Task: estimate the r2SCAN+rVV10 result for an unsupported (112) nanosheet comprising 5 cationic layers of t-Hf₀.₅Zr₀.₅O₂ (P42/nmc) (indexed on a 3.6 × 3.6 × 5.2 Å cell, Hf and Zr in alternate planes, bare) (remark: not checked against measurements; the film left that phase as it relaxed, and what it became depends on the search).
Answer: excess energy per surface area (mean of both faces, relative to the crystal) 1.889 J/m², energy relative to the bulk monoclinic (P21/c) phase 959.8 meV per cation and magnitude of the difference between its faces' vacuum levels 0.00 eV

Q: What does PBEsol on r2SCAN+rVV10 geometries give for a polar o-phase (Pca21) ZrO₂ (101) film with 8 layers of metal ions and vacuum on both sides (polar axis c, with 1 HCl taken up on each face per 37 Å² cell, faces named by its polarization as cut) (remark: not checked against measurements; the film left that phase as it relaxed, and what it became depends on the search)?
A: The excess energy per surface area (mean of both faces, relative to the crystal and free HCl at 0 K) is 0.611 J/m², the energy relative to the bulk monoclinic (P21/c) phase and free HCl at 0 K is 228.9 meV per cation and the energy change from the bare film (per HCl taken up, negative if favorable) is -2.715 eV.

Task: estimate the HSE06 on r2SCAN+rVV10 geometries result for a polar o-phase (Pca21) HfO₂ (011) film with 5 layers of metal ions and vacuum on both sides (polar axis c, bare) (remark: not checked against measurements; includes the effect of the field from its faces' net charge).
Answer: excess energy per surface area (mean of both faces, relative to the crystal) 1.739 J/m² and energy relative to the bulk monoclinic (P21/c) phase 878.9 meV per cation